Task: estimate the r²SCAN+rVV10 result for the reaction [C2H5O]* + HfI4 → I* + [C2H5O]HfI3 at a full inhibitor layer of ethanol (bound by EtOH → C2H5O* + ½ H2; 5.7 per nm²), less one molecule per cell, on bare (0001) face of ruthenium (1.57 nm² cell) (remark: not checked against measurements; a lower path may exist; from a constrained structure, not a true saddle; the top may be a constrained point on the way into the layer).
Answer: apparent activation energy relative to the separated reactants -0.17 eV

Task: estimate the PBE0-D3(BJ) on r²SCAN+rVV10 geometries result for the reaction Si-O + NH3 → Si-NH2 + H-O of one molecule with one Si-O bond in amorphous phase of SiO2 (at one 1.63 Å bond picked for a low transition state, with the attacked Si bonded to 4 O, and the leaving O to 2 Si at an angle of 143° to the bond) (remark: barely checked against measurements; a learned potential made the glass; probably about 0.2 eV too low, to judge by coupled cluster on molecules).
Answer: reaction barrier measured from the free molecule and the empty glass 0.37 eV

Task: estimate the ωB97M-V//r²SCAN+rVV10 result for the reaction N-H* + HfCp(NMe2)3 → N-Hf(C5H5)(NMe2)2* + HNMe2 (HfCp(NMe2)3 = (cyclopentadienyl)tris(dimethylamido)hafnium) at a full inhibitor layer of pivalic acid (bound by tBuCOOH + NH2* → C5H9O2* + NH3; 3.4 per nm²), less one molecule per cell, on a-Si3N4 surface bearing 4.3 NH2 groups and 4.3 NH groups per nm² (1.16 nm² cell) (remark: not checked against measurements; from a constrained structure, not a true saddle; its edge-sharing tetrahedra may be unusually reactive; one patch of a glass that a learned potential made; the slab has a lower form).
Answer: apparent activation energy relative to the separated reactants 2.80 eV, activation energy E_a referenced to the adsorbed state 3.72 eV and shift of the transition-state energy by the inhibitor, inhibited less uninhibited surface, each at its best site 3.34 eV

Task: estimate the HSE06-D3(BJ)//r²SCAN+rVV10 result for the reaction O-H* + MoO2Cl2 → O-MoO2Cl* + HCl at a full inhibitor layer of methanethiol (bound by MeSH + OH* → CH3S* + H2O; 4.5 per nm²) on amorphous Al2O3 surface bearing 7.2 OH groups per nm² (1.11 nm² cell) (remark: not checked against measurements; one patch of a glass that a learned potential made; the slab has a lower form).
Answer: apparent activation energy relative to the separated reactants 0.23 eV, activation energy E_a referenced to the adsorbed state 1.63 eV, adsorbed-product state energy with respect to the isolated reactants -0.64 eV and energy of the separated products relative to the separated reactants -0.31 eV

Q: What does rev-vdW-DF2//r²SCAN+rVV10 give for the reaction Si(nBu)(OH)3 → Si(nBu)(OH)2* + OH* (Si(nBu)(OH)3 = butyltrihydroxysilane) on bare (110) face of tungsten (1.13 nm² cell) (remark: r2SCAN+rVV10 missed its lab check on barriers)?
A: The apparent activation energy relative to the separated reactants is -1.66 eV.